[vdW-DF-cx] monoclinic ordered In0.4Al0.6As0.8Sb0.2 (Cm, monoclinic), Se on the As site (Se_{As}) (site 4 of 4), on 1 of 12 sublattice sites (remark: doubtful: it includes the strain energy of another functional's geometry): substitution energy E_sub = 0.27 eV
[LDA] monoclinic Ge2SiN4 (Pm, monoclinic), Al on the Ge site (Al_{Ge}) (site 3 of 4), on 1 of 12 sublattice sites (remark: doubtful: it includes the strain energy of another functional's geometry): substitution energy E_sub = -1.29 eV
[PBEsol] trigonal ordered MoS1.5Se0.5 (P3m1, trigonal), Cl on the S site (Cl_{S}) (site 1 of 3), on 1 of 12 sublattice sites (remark: doubtful: it includes the strain energy of another functional's geometry): substitution energy E_sub = 1.14 eV
[PBEsol] Zr2CS MAX phase (P63/mmc, hexagonal), B on the C site (B_{C}), on 1 of 8 sublattice sites: substitution energy E_sub = 0.62 eV
[SevenNet-l3i5 (machine-learned potential)] Si2GeN4 (P21/m), Se substituting for N (site 3 of 4), 1 in 16: substitution energy E_sub = 3.59 eV
[PET-OMat-S (machine-learned potential)] SnPtSe4 (P2/m), Sb substituting for Se (next to 1 Pt and 2 Sn), 1 in 16 (remark: doubtful: it includes the strain energy of another functional's geometry): substitution energy E_sub = 0.99 eV
[revPBE+D3(BJ)] monoclinic ordered GaAs0.8Sb0.2 (Cm, monoclinic), Se on the As site (Se_{As}) (site 2 of 4), on 1 of 12 sublattice sites (remark: doubtful: it includes the strain energy of another functional's geometry): substitution energy E_sub = 0.12 eV
[PBEsol] rhombohedral Si2CGe (R3m, rhombohedral), B on the C site (B_{C}), on 1 of 16 sublattice sites: substitution energy E_sub = -1.26 eV
[PBEsol+D3] monoclinic GaAl2N3 (Cm, monoclinic), Hg on the Al site (Hg_{Al}) (site 4 of 4), on 1 of 12 sublattice sites (remark: doubtful: it includes the strain energy of another functional's geometry): substitution energy E_sub = 6.68 eV
[SevenNet-l3i5 (machine-learned potential)] rock-salt PbS, Sb on the Pb site (Sb_{Pb}), on 1 of 16 sublattice sites: substitution energy E_sub = 0.91 eV
[PBEsol] monoclinic YSc3AlN5 (Cm, monoclinic), Mn on the Sc site (Mn_{Sc}) (site 3 of 3), on 1 of 9 sublattice sites (remark: doubtful): substitution energy E_sub = 3.64 eV
[MACE-MPA-0 (machine-learned potential)] monoclinic Ba2ZnSb2 (C2/c, monoclinic), Au on the Zn site (Au_{Zn}), on 1 of 6 sublattice sites: substitution energy E_sub = 0.09 eV
[PBE+D3(BJ)] orthorhombic CaCl2 (Pnnm, orthorhombic), Te on the Cl site (Te_{Cl}), on 1 of 16 sublattice sites (remark: doubtful: it includes the strain energy of another functional's geometry): substitution energy E_sub = 3.74 eV
[PBEsol] monoclinic ordered Ge0.125Si0.875 (Pm, monoclinic), B on the Si site (B_{Si}) (site 1 of 7), on 1 of 28 sublattice sites: substitution energy E_sub = 0.63 eV
[AM05] orthorhombic HfGeO4 (Cmmm, orthorhombic), In on the Ge site (In_{Ge}), on 1 of 4 sublattice sites (remark: doubtful: it includes the strain energy of another functional's geometry): substitution energy E_sub = 1.71 eV
[SevenNet-l3i5 (machine-learned potential)] tetragonal IrO2 (P42/mnm, tetragonal), F on the O site (F_{O}), on 1 of 16 sublattice sites: substitution energy E_sub = -0.35 eV
[SevenNet-0 (machine-learned potential)] orthorhombic Be3CuO4 (Amm2, orthorhombic), Cl on the O site (Cl_{O}) (next to 4 Be), on 1 of 16 sublattice sites: substitution energy E_sub = 1.46 eV
[MACE-MPA-0+D3(BJ) (machine-learned potential)] monoclinic BiSbSeTe2 (Cm, monoclinic), As on the Se site (As_{Se}) (3-fold site), on 1 of 6 sublattice sites: substitution energy E_sub = 0.75 eV
[r2SCAN] orthorhombic ordered Zr0.5Ti0.5Si2 (Amm2, orthorhombic), Hf on the Ti site (Hf_{Ti}), on 1 of 5 sublattice sites: substitution energy E_sub = 0.03 eV
[PET-MAD-S 1.6 (machine-learned potential)] Ge3C (P3m1), Si substituting for Ge (site 6 of 6), 1 in 24: substitution energy E_sub = -0.18 eV
[MACE-MPA-0 (machine-learned potential)] MnP-type PdGe (Pnma), Al substituting for Ge, 1 in 16: substitution energy E_sub = -0.69 eV
[PET-OMat-S (machine-learned potential)] trigonal Sn3S5Se (P3m1, trigonal), Bi on the S site (Bi_{S}) (site 2 of 5), on 1 of 20 sublattice sites (remark: doubtful: it includes the strain energy of another functional's geometry): substitution energy E_sub = 1.70 eV
[PBEsol] SnGeO4 (P2/c), N substituting for O (next to 1 Ge and 2 Sn), 1 in 16: substitution energy E_sub = 4.40 eV
[PBE] tetragonal NbSiAs (P4/nmm, tetragonal), Pb on the As site (Pb_{As}), on 1 of 8 sublattice sites (remark: doubtful: it includes the strain energy of another functional's geometry): substitution energy E_sub = 1.94 eV
[vdW-DF-cx] InTe (P63/mmc), Pb substituting for In, under -1.2% of biaxial strain in the (0001) plane, 1 in 16 (remark: doubtful: it includes the strain energy of another functional's geometry): substitution energy E_sub = 0.90 eV
[PBE] Ti5CN4 (I4/m), Mo substituting for Ti (next to 2 C and 4 N), 1 in 15: substitution energy E_sub = 2.59 eV
[SevenNet-0 (machine-learned potential)] monoclinic GeSi2 (Cm, monoclinic), Ga on the Si site (Ga_{Si}) (site 8 of 8), on 1 of 16 sublattice sites: substitution energy E_sub = 0.10 eV
[r2SCAN] monoclinic ordered CaW0.5Mo0.5O4 (C2, monoclinic), Y on the Ca site (Y_{Ca}) (site 1 of 2), on 1 of 4 sublattice sites (remark: doubtful: it includes the strain energy of another functional's geometry): substitution energy E_sub = -0.43 eV
[revPBE] monoclinic HfTa2Nb2C5 (Cm, monoclinic), B on the C site (B_{C}) (next to 3 Nb and 3 Ta), on 1 of 15 sublattice sites (remark: doubtful: it includes the strain energy of another functional's geometry): substitution energy E_sub = -0.02 eV
[PBEsol] trigonal Hg3Zn3S4Se2 (P3m1, trigonal), Cl on the Se site (Cl_{Se}) (next to 4 Hg), on 1 of 6 sublattice sites: substitution energy E_sub = -0.15 eV
[LDA] trigonal ordered Cd0.75Zn0.25S (P3m1, trigonal), Ga on the Zn site (Ga_{Zn}), biaxially strained by -2.4% in the ordered crystal's own (0001) plane, 1 out of 4: substitution energy E_sub = 1.21 eV
[AM05] hexagonal Ba3N (P63/mcm, hexagonal), Y on the Ba site (Y_{Ba}), on 1 of 18 sublattice sites (remark: doubtful: it includes the strain energy of another functional's geometry): substitution energy E_sub = -0.28 eV